DFT results

1. bismuth selenide (space group No. 12), at 3 GPa: HSE06+D3 calculated direct gap Eg,dir 0.638 eV; vs lab value: Bi2Se3 (R-3m) at ambient pressure: band gap 0.3 eV (298 K)
2. Ti2NbNi3 (space group Amm2): PBEsol density of states within about 0.2 eV of the Fermi energy 0.917 states/eV per atom
3. C8H4N2 (space group No. 14), at 2 GPa: DD-RSH-CAM calculated direct gap Eg,dir 5.344 eV
4. Cs2PbF2Cl4 (space group No. 139): r²SCAN E_f -1.9 eV per atom
5. Pb2ScBiSn2O9 (space group No. 65): HSE06 optical absorption threshold at 10 per micron 3.816 eV, optical reflectance for 589 nm light 18.49 %, n(589 nm) 2.509, k at 589 nm 0.000, n(193 nm) 2.381, k at 193 nm 1.529
6. Mg2Hg3Se4Te (space group No. 44): MACE-MPA-0 (machine-learned potential) (remark: without LO-TO splitting) highest Γ-point phonon frequency 264 cm^-1
7. VW3 (space group No. 71): SevenNet-l3i5 (machine-learned potential) (remark: without LO-TO splitting) highest Γ-point phonon frequency 218 cm^-1
8. Co5Al4 (space group I4/mmm), -3% biaxial strain in the (001) plane: PBEsol+DMFT highest long-lived on-site d-electron moment in the paramagnetic (PM) phase 0.396 Bohr magnetons, instantaneous d-shell moment (maximum over sites) 1.420 Bohr magnetons, quasi-particle mass in units of the bare band mass 1.684
9. La3Si2 (space group No. 127), on the lattice of Pu3Si2: PET-OMat-S (machine-learned potential) lowest ω_opt(Γ) (< 0 if imaginary) -74.89 cm^-1
10. K2CuCoH6 (space group P-3m1): r²SCAN+rVV10 (remark: doubtful: it includes the strain energy of another functional's geometry) E_f -0.3 eV per atom
11. KGeP (space group R3m): r²SCAN electron band mass 0.32 m_0
12. NiCu4Ag2In2 (space group C2/m): HSE06 E_f 0.0 eV per atom